First-principles data

Calculations on the (100) surface of orthorhombic AgYSi (No. 62) (14.1 Å film) with v2-sregTM yield a workfunction of 2.44 eV.

With SevenNet-l3i5 (machine-learned potential), we obtain for the (001) surface of tetragonal Sc4BBi2 (No. 139) (15.0 Å film) a specific surface energy of 0.51 J/m^2.

With hybrid DFT (HSE06), we obtain for a substitutional Ag impurity at the Au site (Ag_{Au}) in antiperovskite AuRb3O (1 in 7) a computed widest DOS gap near the Fermi level EF of 1.021 eV and a computed ε(lowest unoccupied) − ε(highest occupied) of 1.021 eV.

With DFT-PBEsol, we obtain for hexagonal InNbS2 (No. 187) an electronic DOS in a window of about ±0.2 eV centered on the Fermi energy of 0.323 states/eV per atom and a mean carrier speed at the Fermi energy of 4.288 10⁵ m/s.

Calculations on the (100) surface of tetragonal W5NbTa2 (No. 139) (4.5 Å film) with DFT (r2SCAN) yield an electronic DOS in a window of about ±0.2 eV centered on the Fermi energy of 1.179 states/eV per atom.

With vdW-DF2, we obtain for a neutral Ta-on-Nb antisite (site 1 of 2) in TaNb2MoS8 (Cm) (24-atom cell) an electronic DOS in a window of about ±0.4 eV centered on the Fermi energy of 0.591 states/eV per atom.

Calculations on the (001) surface of tetragonal Nb2Ti3 (No. 139) (7.3 Å film) with DFT-PBEsol yield a specific surface energy of 1.83 J/m^2.

Calculations on Sc substituting for Nb in Nb3Te (Pm-3n) (1 in 24) with r2SCAN-L yield an electronic DOS in a window of about ±0.4 eV centered on the Fermi energy of 0.525 states/eV per atom.

With HSEsol, we obtain for the (110) surface of cubic AlFeCrW (No. 216) (6.2 Å film) (remark: doubtful) a workfunction of 4.81 eV.

Calculations on Al4P3As (P3m1) with DFT (LDA) (remark: doubtful: it includes the strain energy of another functional's geometry) yield a heat of formation of -0.56 eV atom⁻¹.

With DFT-PBEsol, we obtain for a neutral Li vacancy defect (Vac_{Li}) in cubic TaLi3O4 (No. 217) (32-atom cell, from the pure elements) an E_f of 5.04 eV.

Calculations on a substitutional Mo impurity at the W site (Mo_{W}) in tetragonal Rh9WSc2 (No. 123) (1 in 4) with DFT (r2SCAN) yield a substitution energy of 0.14 eV.